First-principles data

We ran HSE06+SOC on mobile holes (h⁺) in BaTa2O6 (barium metatantalate) [P-31m] and found that its thermopower at room temperature for a doping level of 1e+18 cm⁻³ is 507 μV K⁻¹, its thermopower at room temperature for a doping level of 1e+19 cm⁻³ is 312 μV K⁻¹, its thermopower at room temperature for a doping level of 1e+20 cm⁻³ is 137 μV K⁻¹ and its thermopower at room temperature for a doping level of 1e+21 cm⁻³ is 72 μV K⁻¹.

We ran HSE06+SOC on n-type carriers in CaSn2O5 [P-1] and found that its thermopower at room temperature for a doping level of 1e+18 cm⁻³ is -351 μV K⁻¹, its thermopower at room temperature for a doping level of 1e+19 cm⁻³ is -167 μV K⁻¹ and its thermopower at room temperature for a doping level of 1e+20 cm⁻³ is -47 μV K⁻¹.

We ran HSE06+SOC on n-type carriers in AgBiO2 [P21/m] and found that its thermopower at room temperature for a doping level of 1e+18 cm⁻³ is -403 μV K⁻¹, its thermopower at room temperature for a doping level of 1e+19 cm⁻³ is -212 μV K⁻¹ and its thermopower at room temperature for a doping level of 1e+20 cm⁻³ is -68 μV K⁻¹.

We ran r2SCAN+SOC on mobile holes (h⁺) in Tl3SbS3 [R3m] (remark: The undoped crystal's own electrons and holes change the coefficient by 10 μV/K or more up to 10¹⁸ per cm³ at 900 K, and the second set's often at heavier doping and lower temperature too. Those values hang on the gap, and on giving electrons and holes the same relaxation time. r2SCAN usually makes a gap too narrow. HSE06 gives these bands a gap of 1.58 eV) and found that its thermopower at room temperature for a doping level of 1e+18 cm⁻³ is 531 μV K⁻¹, its thermopower at room temperature for a doping level of 1e+19 cm⁻³ is 336 μV K⁻¹, its thermopower at room temperature for a doping level of 1e+20 cm⁻³ is 165 μV K⁻¹ and its thermopower at room temperature for a doping level of 1e+21 cm⁻³ is 87 μV K⁻¹.

When n-type carriers in Cs2Hg3Ge2S8 [P-1] is calculated with HSE06+SOC, the thermopower at room temperature for a doping level of 1e+18 cm⁻³ is -363 μV K⁻¹, the thermopower at room temperature for a doping level of 1e+19 cm⁻³ is -178 μV K⁻¹, the thermopower at room temperature for a doping level of 1e+20 cm⁻³ is -54 μV K⁻¹ and the thermopower at room temperature for a doping level of 1e+21 cm⁻³ is -27 μV K⁻¹.

When electrons in Pb(SeO3)2 [P21/c] is calculated with HSE06+SOC, the thermopower at room temperature for a doping level of 1e+18 cm⁻³ is -525 μV K⁻¹, the thermopower at room temperature for a doping level of 1e+19 cm⁻³ is -328 μV K⁻¹, the thermopower at room temperature for a doping level of 1e+20 cm⁻³ is -149 μV K⁻¹ and the thermopower at room temperature for a doping level of 1e+21 cm⁻³ is -38 μV K⁻¹.

We ran r2SCAN+SOC on mobile holes (h⁺) in RbCuC2 [P42/mmc] and found that its thermopower at room temperature for a doping level of 1e+18 cm⁻³ is 754 μV K⁻¹, its thermopower at room temperature for a doping level of 1e+19 cm⁻³ is 556 μV K⁻¹, its thermopower at room temperature for a doping level of 1e+20 cm⁻³ is 358 μV K⁻¹ and its thermopower at room temperature for a doping level of 1e+21 cm⁻³ is 163 μV K⁻¹.

We ran HSE06+SOC on electrons in MgZn2F6 [P-31m] and found that its thermopower at room temperature for a doping level of 1e+18 cm⁻³ is -405 μV K⁻¹, its thermopower at room temperature for a doping level of 1e+19 cm⁻³ is -214 μV K⁻¹ and its thermopower at room temperature for a doping level of 1e+20 cm⁻³ is -68 μV K⁻¹.

We ran HSE06+SOC on n-type carriers in PdTeI2 [P-1] and found that its thermopower at room temperature for a doping level of 1e+18 cm⁻³ is -459 μV K⁻¹, its thermopower at room temperature for a doping level of 1e+19 cm⁻³ is -265 μV K⁻¹, its thermopower at room temperature for a doping level of 1e+20 cm⁻³ is -99 μV K⁻¹ and its thermopower at room temperature for a doping level of 1e+21 cm⁻³ is -43 μV K⁻¹.

We ran r2SCAN+SOC on n-type carriers in alpha-SrGe(PO4)2 and found that its thermopower at room temperature for a doping level of 1e+18 cm⁻³ is -440 μV K⁻¹, its thermopower at room temperature for a doping level of 1e+19 cm⁻³ is -247 μV K⁻¹, its thermopower at room temperature for a doping level of 1e+20 cm⁻³ is -90 μV K⁻¹ and its thermopower at room temperature for a doping level of 1e+21 cm⁻³ is -48 μV K⁻¹.

When n-type carriers in Cs3PdH5 [P4/mbm] is calculated with HSE06+SOC, the thermopower at room temperature for a doping level of 1e+18 cm⁻³ is -555 μV K⁻¹, the thermopower at room temperature for a doping level of 1e+19 cm⁻³ is -357 μV K⁻¹, the thermopower at room temperature for a doping level of 1e+20 cm⁻³ is -169 μV K⁻¹ and the thermopower at room temperature for a doping level of 1e+21 cm⁻³ is -56 μV K⁻¹.

We ran r2SCAN+SOC on n-type carriers in Hf3SnO8 [P2] and found that its thermopower at room temperature for a doping level of 1e+18 cm⁻³ is -514 μV K⁻¹, its thermopower at room temperature for a doping level of 1e+19 cm⁻³ is -318 μV K⁻¹, its thermopower at room temperature for a doping level of 1e+20 cm⁻³ is -139 μV K⁻¹ and its thermopower at room temperature for a doping level of 1e+21 cm⁻³ is -45 μV K⁻¹.

We ran DFT-HSE06 on n-type carriers in TmMgGa [P-62m] and found that its thermopower at room temperature for a doping level of 1e+18 cm⁻³ is -16 μV K⁻¹, its thermopower at room temperature for a doping level of 1e+19 cm⁻³ is -16 μV K⁻¹, its thermopower at room temperature for a doping level of 1e+20 cm⁻³ is -17 μV K⁻¹ and its thermopower at room temperature for a doping level of 1e+21 cm⁻³ is -15 μV K⁻¹.

We ran r2SCAN+SOC on holes in Bi3In3S8 [R-3m] (remark: The undoped crystal's own electrons and holes change the coefficient by 10 μV/K or more up to 10²¹ per cm³ at 300 K, up to 10²¹ at 600 K and up to 10²¹ at 900 K, and the second set's often at heavier doping and lower temperature too. Those values, of which some even have their sign reversed, hang on the overlap, and on giving electrons and holes the same relaxation time. r2SCAN can close a real gap. HSE06 gives these bands no gap) and found that its thermopower at room temperature for a doping level of 1e+18 cm⁻³ is -3 μV K⁻¹, its thermopower at room temperature for a doping level of 1e+19 cm⁻³ is -3 μV K⁻¹, its thermopower at room temperature for a doping level of 1e+20 cm⁻³ is -3 μV K⁻¹ and its thermopower at room temperature for a doping level of 1e+21 cm⁻³ is -4 μV K⁻¹.

When n-type carriers in MgPdPt2O6 [Cmmm] is calculated with HSE06+SOC, the thermopower at room temperature for a doping level of 1e+18 cm⁻³ is -623 μV K⁻¹, the thermopower at room temperature for a doping level of 1e+19 cm⁻³ is -425 μV K⁻¹, the thermopower at room temperature for a doping level of 1e+20 cm⁻³ is -234 μV K⁻¹ and the thermopower at room temperature for a doping level of 1e+21 cm⁻³ is -106 μV K⁻¹.

We ran r2SCAN+SOC on n-type carriers in rhombohedral GST124 (remark: The undoped crystal's own electrons and holes change the coefficient by 10 μV/K or more up to 10¹⁸ per cm³ at 300 K, up to 10¹⁹ at 600 K and up to 10²⁰ at 900 K, and the second set's often at heavier doping and lower temperature too. Those values, of which some even have their sign reversed, hang on the gap, and on giving electrons and holes the same relaxation time. r2SCAN usually makes a gap too narrow. HSE06 gives these bands a gap of 0.21 eV) and found that its thermopower at room temperature for a doping level of 1e+18 cm⁻³ is -172 μV K⁻¹, its thermopower at room temperature for a doping level of 1e+19 cm⁻³ is -143 μV K⁻¹, its thermopower at room temperature for a doping level of 1e+20 cm⁻³ is -68 μV K⁻¹ and its thermopower at room temperature for a doping level of 1e+21 cm⁻³ is -65 μV K⁻¹.

When mobile holes (h⁺) in Sr4LaO(BO3)3 [Cm] is calculated with r2SCAN+SOC, the thermopower at room temperature for a doping level of 1e+18 cm⁻³ is 708 μV K⁻¹, the thermopower at room temperature for a doping level of 1e+19 cm⁻³ is 509 μV K⁻¹, the thermopower at room temperature for a doping level of 1e+20 cm⁻³ is 314 μV K⁻¹ and the thermopower at room temperature for a doping level of 1e+21 cm⁻³ is 128 μV K⁻¹.

When holes in MgGaAlTe2Se2 [P1] is calculated with HSE06+SOC, the thermopower at room temperature for a doping level of 1e+18 cm⁻³ is 593 μV K⁻¹, the thermopower at room temperature for a doping level of 1e+19 cm⁻³ is 396 μV K⁻¹, the thermopower at room temperature for a doping level of 1e+20 cm⁻³ is 208 μV K⁻¹ and the thermopower at room temperature for a doping level of 1e+21 cm⁻³ is 73 μV K⁻¹.

When n-type carriers in MgHfNi2Bi2 [I-42d] is calculated with HSE06+SOC, the thermopower at room temperature for a doping level of 1e+18 cm⁻³ is -547 μV K⁻¹, the thermopower at room temperature for a doping level of 1e+19 cm⁻³ is -396 μV K⁻¹, the thermopower at room temperature for a doping level of 1e+20 cm⁻³ is -212 μV K⁻¹ and the thermopower at room temperature for a doping level of 1e+21 cm⁻³ is -66 μV K⁻¹.

We ran r2SCAN+SOC on electrons in NbO2 [P21/c] (remark: The undoped crystal's own electrons and holes change the coefficient by 10 μV/K or more up to 10¹⁸ per cm³ at 300 K, up to 10²⁰ at 600 K and up to 10²⁰ at 900 K, and the second set's often at heavier doping and lower temperature too. Those values hang on the gap, and on giving electrons and holes the same relaxation time. r2SCAN usually makes a gap too narrow. HSE06 gives these bands a gap of 0.99 eV) and found that its thermopower at room temperature for a doping level of 1e+18 cm⁻³ is -634 μV K⁻¹, its thermopower at room temperature for a doping level of 1e+19 cm⁻³ is -489 μV K⁻¹, its thermopower at room temperature for a doping level of 1e+20 cm⁻³ is -292 μV K⁻¹ and its thermopower at room temperature for a doping level of 1e+21 cm⁻³ is -99 μV K⁻¹.

We ran HSE06+SOC on n-type carriers in La2AgCuO2S2 [P-4m2] and found that its thermopower at room temperature for a doping level of 1e+18 cm⁻³ is -368 μV K⁻¹, its thermopower at room temperature for a doping level of 1e+19 cm⁻³ is -182 μV K⁻¹ and its thermopower at room temperature for a doping level of 1e+20 cm⁻³ is -55 μV K⁻¹.

We ran HSE06+SOC on n-type carriers in BaSrZnP2 [Cmc21] and found that its thermopower at room temperature for a doping level of 1e+18 cm⁻³ is -396 μV K⁻¹, its thermopower at room temperature for a doping level of 1e+19 cm⁻³ is -207 μV K⁻¹ and its thermopower at room temperature for a doping level of 1e+20 cm⁻³ is -70 μV K⁻¹.

When n-type carriers in GaNb3O9 [Pmc21] is calculated with HSE06+SOC, the thermopower at room temperature for a doping level of 1e+18 cm⁻³ is -614 μV K⁻¹, the thermopower at room temperature for a doping level of 1e+19 cm⁻³ is -416 μV K⁻¹, the thermopower at room temperature for a doping level of 1e+20 cm⁻³ is -225 μV K⁻¹ and the thermopower at room temperature for a doping level of 1e+21 cm⁻³ is -79 μV K⁻¹.

When holes in Ba2MgUO6 [Fm-3m] is calculated with r2SCAN+SOC (remark: The holes are so heavy that they may hop rather than move in bands, which the calculation assumes), the thermopower at room temperature for a doping level of 1e+18 cm⁻³ is 823 μV K⁻¹, the thermopower at room temperature for a doping level of 1e+19 cm⁻³ is 625 μV K⁻¹, the thermopower at room temperature for a doping level of 1e+20 cm⁻³ is 426 μV K⁻¹ and the thermopower at room temperature for a doping level of 1e+21 cm⁻³ is 224 μV K⁻¹.

We ran DFT-HSE06 on n-type carriers in TbIr3B2 [P6/mmm] and found that its thermopower at room temperature for a doping level of 1e+18 cm⁻³ is -5 μV K⁻¹, its thermopower at room temperature for a doping level of 1e+19 cm⁻³ is -5 μV K⁻¹, its thermopower at room temperature for a doping level of 1e+20 cm⁻³ is -5 μV K⁻¹ and its thermopower at room temperature for a doping level of 1e+21 cm⁻³ is -6 μV K⁻¹.

When mobile holes (h⁺) in Hg3Te2Br2 [I213] is calculated with HSE06+SOC, the thermopower at room temperature for a doping level of 1e+18 cm⁻³ is 725 μV K⁻¹, the thermopower at room temperature for a doping level of 1e+19 cm⁻³ is 527 μV K⁻¹, the thermopower at room temperature for a doping level of 1e+20 cm⁻³ is 330 μV K⁻¹ and the thermopower at room temperature for a doping level of 1e+21 cm⁻³ is 144 μV K⁻¹.

When mobile holes (h⁺) in SrYAgSeS2 [Cmcm] is calculated with r2SCAN+SOC, the thermopower at room temperature for a doping level of 1e+18 cm⁻³ is 513 μV K⁻¹, the thermopower at room temperature for a doping level of 1e+19 cm⁻³ is 320 μV K⁻¹, the thermopower at room temperature for a doping level of 1e+20 cm⁻³ is 163 μV K⁻¹ and the thermopower at room temperature for a doping level of 1e+21 cm⁻³ is 60 μV K⁻¹.

When n-type carriers in InS (indium monosulfide) [I4/mmm] is calculated with r2SCAN+SOC (remark: The undoped crystal's own electrons and holes change the coefficient by 10 μV/K or more up to 10¹⁹ per cm³ at 600 K and up to 10²⁰ at 900 K, and the second set's often at heavier doping and lower temperature too. Those values hang on the gap, and on giving electrons and holes the same relaxation time. r2SCAN usually makes a gap too narrow. HSE06 gives these bands a gap of 0.63 eV), the thermopower at room temperature for a doping level of 1e+18 cm⁻³ is -464 μV K⁻¹, the thermopower at room temperature for a doping level of 1e+19 cm⁻³ is -273 μV K⁻¹, the thermopower at room temperature for a doping level of 1e+20 cm⁻³ is -104 μV K⁻¹ and the thermopower at room temperature for a doping level of 1e+21 cm⁻³ is -27 μV K⁻¹.

We ran r2SCAN+SOC on n-type carriers in cubic strontium zirconium oxide and found that its thermopower at room temperature for a doping level of 1e+18 cm⁻³ is -520 μV K⁻¹, its thermopower at room temperature for a doping level of 1e+19 cm⁻³ is -325 μV K⁻¹, its thermopower at room temperature for a doping level of 1e+20 cm⁻³ is -154 μV K⁻¹ and its thermopower at room temperature for a doping level of 1e+21 cm⁻³ is -48 μV K⁻¹.

We ran HSE06+SOC on electrons in Zn4P6ON12 [I-43m] and found that its thermopower at room temperature for a doping level of 1e+18 cm⁻³ is -571 μV K⁻¹, its thermopower at room temperature for a doping level of 1e+19 cm⁻³ is -374 μV K⁻¹, its thermopower at room temperature for a doping level of 1e+20 cm⁻³ is -188 μV K⁻¹ and its thermopower at room temperature for a doping level of 1e+21 cm⁻³ is -52 μV K⁻¹.

When holes in Ag4SnP10 [R3m] is calculated with r2SCAN+SOC (remark: The undoped crystal's own electrons and holes change the coefficient by 10 μV/K or more up to 10²⁰ per cm³ at 300 K, up to 10²⁰ at 600 K and up to 10²⁰ at 900 K, and the second set's often at heavier doping and lower temperature too. Those values, of which some even have their sign reversed, hang on the overlap, and on giving electrons and holes the same relaxation time. r2SCAN can close a real gap. HSE06 gives these bands no gap), the thermopower at room temperature for a doping level of 1e+18 cm⁻³ is 4 μV K⁻¹, the thermopower at room temperature for a doping level of 1e+19 cm⁻³ is 6 μV K⁻¹, the thermopower at room temperature for a doping level of 1e+20 cm⁻³ is 19 μV K⁻¹ and the thermopower at room temperature for a doping level of 1e+21 cm⁻³ is 25 μV K⁻¹.

We ran r2SCAN+SOC on mobile holes (h⁺) in Sc2Mo3Si4 [Pnma] (remark: The undoped crystal's own electrons and holes change the coefficient by 10 μV/K or more up to 10²¹ per cm³ at 300 K, up to 10²¹ at 600 K and up to 10²¹ at 900 K, and the second set's often at heavier doping and lower temperature too. Those values, of which some even have their sign reversed, hang on the overlap, and on giving electrons and holes the same relaxation time. HSE06 gives these bands no gap) and found that its thermopower at room temperature for a doping level of 1e+18 cm⁻³ is 10 μV K⁻¹, its thermopower at room temperature for a doping level of 1e+19 cm⁻³ is 11 μV K⁻¹, its thermopower at room temperature for a doping level of 1e+20 cm⁻³ is 23 μV K⁻¹ and its thermopower at room temperature for a doping level of 1e+21 cm⁻³ is 64 μV K⁻¹.